Simulation summary

compound  case  method  remark  result
SiMe4 adsorbed on bare amorphous InGaZnO4  molecularly adsorbed at 0.86 per nm²  r²SCAN+rVV10  one small patch, and a learned potential made the glass  Bader charge on the adsorbate (net, positive for electron loss) 0.09 e; adsorption-induced vacuum level shift -0.81 eV
CHF3 over Mo(110) half covered by a (2×1) O adlayer in threefold hollows  molecularly adsorbed at 0.89 per nm²  r²SCAN+rVV10  -  Bader charge on the adsorbate (net, positive for electron loss) -0.03 e; ΔΦ_ads -0.08 eV
Pt(CH3)(CO)(ads) on Pt(111)  -  rev-vdW-DF2  -  Bader charge on the adsorbate (net) 0.01 e; work-function difference between the surface with and without the adsorbate, one adsorbate per 1.29 nm² -0.32 eV; largest harmonic frequency of the adsorbed species 3018 1/cm
SiH3Cl adsorbed on the SiCl-precovered Si-terminated CoSi2(111) surface (5.4 SiCl/nm²)  in-plane cell area 1.12 nm²  rev-vdW-DF2  -  Bader charge on the adsorbate (net) -0.03 e; work-function difference between the surface with and without the adsorbate 0.00 eV; largest harmonic frequency of the adsorbed species 2185 1/cm
dicobalt hexacarbonyl tert-butylacetylene adsorbed on bare bixbyite In2O3(111)  coverage 0.56 per nm², intact  r²SCAN+rVV10  at best metastable, as a reacted form is lower in r2SCAN+rVV10; a bond of the surface opens  Bader charge on the adsorbate (net, positive for electron loss) -0.06 e; adsorption-induced vacuum level shift -0.27 eV
XeF2/Si0.5Ge0.5(100) with OH bonded to the dimer Si and H bonded to the dimer Ge, alternating from side to side along the row  molecularly adsorbed at 0.82 per nm²  r²SCAN+rVV10  one random arrangement of the alloy; at best metastable, as a reacted form is lower in r2SCAN+rVV10  Bader charge on the adsorbate (net, positive for electron loss) -0.01 e; adsorption-induced vacuum level shift 0.13 eV
MoF6 on fluorinated monoclinic HfO2(-111) with 18.3 F/nm²  molecularly adsorbed at 0.76 per nm²  r²SCAN+rVV10  the surface is metastable, as it has a lower form; a bond of the surface opens  Bader charge on the adsorbate (net, positive for electron loss) 0.02 e; adsorption-induced vacuum level shift -0.58 eV
SiH(NMe2)3 adsorbed on a free monolayer of h-BN  coverage 0.74 per nm², intact  r²SCAN+rVV10  -  Bader charge on the adsorbate (net, positive for electron loss) -0.01 e; adsorption-induced vacuum level shift 0.11 eV
COH on Si-terminated C54-TiSi2(111)  -  rev-vdW-DF2  -  Bader charge on the adsorbate (net) -1.65 e; work-function difference between the surface with and without the adsorbate, one adsorbate per 1.36 nm² 0.06 eV; largest harmonic frequency of the adsorbed species 3453 1/cm
Rh(CO)4 on CO-precovered Rh(111) (4.0 CO/nm²)  in-plane cell area 1.01 nm²  rev-vdW-DF2  a ligand is bound by another atom than usual  Bader charge on the adsorbate (net) -0.32 e; work-function difference between the surface with and without the adsorbate -0.10 eV; largest harmonic frequency of the adsorbed species 2061 1/cm
atomic N adsorbed on β-Si3N4(0001) with 6.0 NH2 and 6.0 NH per nm²  0.67/nm² coverage  r²SCAN+rVV10  at best metastable, as a reacted form is lower in r2SCAN+rVV10; a bond of the surface opens  Bader charge on the adsorbate (net, positive for electron loss) -0.95 e; adsorption-induced vacuum level shift 0.39 eV; absolute net spin population of the adsorbate from Hirshfeld analysis 0.53 Bohr magnetons
ZrCl4 adsorbed on amorphous Al2O3 with 7.2 F per nm²  coverage 0.90 per nm², intact  r²SCAN+rVV10  one small patch, and a learned potential made the glass; the surface is metastable, as it has a lower form; a bond of the surface opens  Bader charge on the adsorbate (net, positive for electron loss) -0.04 e; adsorption-induced vacuum level shift 0.28 eV
SiH4 adsorption on the bare tetragonal-phase SrTiO3(001) slab, SrO termination  molecularly adsorbed at 0.83 per nm²  r²SCAN+rVV10  the real surface's reconstruction is left out  Bader charge on the adsorbate (net, positive for electron loss) -0.03 e; adsorption-induced vacuum level shift 1.06 eV
acetylacetone (enol) adsorbed on bare cubic TaN(100), distorted  molecularly adsorbed at 0.65 per nm²  r²SCAN+rVV10  the thin slab distorts; the surface is metastable, as it has a lower form; at best metastable, as a reacted form is lower in r2SCAN+rVV10  Bader charge on the adsorbate (net, positive for electron loss) -1.18 e; ΔΦ_ads -0.09 eV
Ti(CH3)2 adspecies on the Al termination of Al3Ti(110)  -  rev-vdW-DF2  -  Bader charge on the adsorbate (net) -0.51 e; work-function difference between the surface with and without the adsorbate, one adsorbate per 1.4 nm² -0.52 eV; largest harmonic frequency of the adsorbed species 3016 1/cm
Mo(CO) adspecies on the Si termination of Mo5Si3(110)  -  rev-vdW-DF2  -  Bader charge on the adsorbate (net) -0.53 e; work-function difference between the surface with and without the adsorbate, one adsorbate per 1.01 nm² -0.06 eV; largest harmonic frequency of the adsorbed species 1265 1/cm
SiH4/OH:4H-SiC(0001), with each top-layer Si bonded to a single OH  molecularly adsorbed at 1.02 per nm²  r²SCAN+rVV10  an idealized termination  Bader charge on the adsorbate (net, positive for electron loss) 0.01 e; adsorption-induced vacuum level shift 0.03 eV
XeF2 on H-terminated Si(111), all top-layer Si dangling bonds capped by H  molecularly adsorbed at 0.87 per nm²  r²SCAN+rVV10  at best metastable, as a reacted form is lower in r2SCAN+rVV10  Bader charge on the adsorbate (net, positive for electron loss) -0.03 e; adsorption-induced vacuum level shift 0.01 eV
GaMe3 adsorbed on bare Ru(0001)  molecularly adsorbed at 0.99 per nm²  r²SCAN+rVV10  at best metastable, as a reacted form is lower in r2SCAN+rVV10  Bader charge on the adsorbate (net, positive for electron loss) -0.11 e; ΔΦ_ads -0.90 eV
atomic O on the bare (001) surface of monoclinic WO3  0.92/nm² coverage  r²SCAN+rVV10  -  Bader charge on the adsorbate (net, positive for electron loss) -0.44 e; adsorption-induced vacuum level shift 0.05 eV; absolute net spin population of the adsorbate from Hirshfeld analysis 0.00 Bohr magnetons
C2 on Al/Sc-terminated Al3Sc(111) at an initial Al adatom coverage of 13.8 × 10¹⁴ cm⁻²  in-plane cell area 1.16 nm²  rev-vdW-DF2  -  Bader charge on the adsorbate (net) -4.11 e; work-function difference between the surface with and without the adsorbate -0.07 eV; largest harmonic frequency of the adsorbed species 779 1/cm
atomic F adsorbed on α-cristobalite SiO2(101) with 4.9 OCH3 per nm²  0.61/nm² coverage  r²SCAN+rVV10  distant slab atoms move, so it may depend on the cell's size; at best metastable, as a reacted form is lower in r2SCAN+rVV10  Bader charge on the adsorbate (net, positive for electron loss) -0.85 e; adsorption-induced vacuum level shift -0.05 eV; absolute net spin population of the adsorbate from Hirshfeld analysis 0.03 Bohr magnetons
Ni adatom on the Si-terminated (111) surface of NiSi2  -  rev-vdW-DF2  -  Bader charge on the adsorbate (net) -0.28 e; work-function difference between the surface with and without the adsorbate, one adsorbate per 1.15 nm² -0.03 eV; largest harmonic frequency of the adsorbed species 217 1/cm
atomic O adsorbed on Ir(111) precovered with 3.9 CH per nm²  1.03 nm² cell  rev-vdW-DF2  -  Bader charge on the adsorbate (net) -0.76 e; work-function difference between the surface with and without the adsorbate 0.08 eV; largest harmonic frequency of the adsorbed species 500 1/cm
H2S adsorbed on graphite(0001)  molecularly adsorbed at 0.77 per nm²  r²SCAN+rVV10  -  Bader charge on the adsorbate (net, positive for electron loss) 0.00 e; ΔΦ_ads -0.08 eV
adsorbed Co(CH3)Cl on Al/Co-terminated CoAl(110)  -  rev-vdW-DF2  -  Bader charge on the adsorbate (net) -1.16 e; work-function difference between the surface with and without the adsorbate, one adsorbate per 0.91 nm² -0.15 eV; largest harmonic frequency of the adsorbed species 2997 1/cm
O3 adsorbed on bare hexagonal La2O3(0001)  molecularly adsorbed at 0.83 per nm²  r²SCAN+rVV10  -  Bader charge on the adsorbate (net, positive for electron loss) -0.84 e; adsorption-induced vacuum level shift 0.31 eV; absolute net spin population of the adsorbate from Hirshfeld analysis 0.90 Bohr magnetons
CH adspecies on the Si termination of TaSi2(10-12)  -  rev-vdW-DF2  -  Bader charge on the adsorbate (net) -1.72 e; work-function difference between the surface with and without the adsorbate, one adsorbate per 1.53 nm² -0.08 eV; largest harmonic frequency of the adsorbed species 3037 1/cm
SiCl2I on Si-terminated MnP-type RhSi(011), axes b < a < c  -  rev-vdW-DF2  -  Bader charge on the adsorbate (net) -0.05 e; work-function difference between the surface with and without the adsorbate, one adsorbate per 1.58 nm² 0.10 eV; largest harmonic frequency of the adsorbed species 478 1/cm
AlCl3I on Al-terminated γ-TiAl(110)  -  rev-vdW-DF2  some starts fell apart, so it may be short-lived  Bader charge on the adsorbate (net) -0.90 e; work-function difference between the surface with and without the adsorbate, one adsorbate per 1.37 nm² 0.70 eV; largest harmonic frequency of the adsorbed species 535 1/cm
MoO(OH)Br2 adspecies on the Si termination of Mo3Si(110)  -  rev-vdW-DF2  -  Bader charge on the adsorbate (net) -2.15 e; work-function difference between the surface with and without the adsorbate, one adsorbate per 1.35 nm² 0.17 eV; largest harmonic frequency of the adsorbed species 3386 1/cm
NH3/hydroxylated m-ZrO2(001), bridging OH density 7.5 nm⁻²  molecularly adsorbed at 0.93 per nm²  r²SCAN+rVV10  -  Bader charge on the adsorbate (net, positive for electron loss) 0.07 e; adsorption-induced vacuum level shift -0.57 eV